wurtzite AlN in P63mc, interstitial Ni / DD-RSH-CAM (remark: a lower state may be missing; this method missed its lab check) / highest stable charge state: 2 e
alpha-Al2O3 in R-3c, Ru on Al's site / r2SCAN with HSE06 band edges / highest stable charge state: 2 e
B-tantala, interstitial As / HSE06 hybrid DFT (remark: a lower state may be missing; a further charge may be stable; this method missed its lab check) / highest stable charge state: 5 e
rutile titanium dioxide, interstitial Ru / DD-RSH-CAM (remark: a lower state may be missing; a further charge may be stable; this method missed its lab check) / highest stable charge state: 6 e / lowest stable charge state: 0.00 e
fluorite cerium dioxide, interstitial As / DD-RSH-CAM (remark: a lower state may be missing; this method missed its lab check) / highest stable charge state: 5 e / lowest stable charge state: -1 e
h-BN in P63/mmc, interstitial Mo / r2SCAN+rVV10 with HSE06 band edges (remark: a lower state may be missing; a further charge may be stable) / highest stable charge state: 2 e
3C-silicon carbide, interstitial Mg / r2SCAN with HSE06 band edges (remark: a further charge may be stable; a lower state may be missing) / highest stable charge state: 2 e / lowest stable charge state: 0.00 e
YAG (YAG) in Ia-3d, Y-site Ti / DD-RSH-CAM (remark: this method missed its lab check) / highest stable charge state: 1 e / lowest stable charge state: -1 e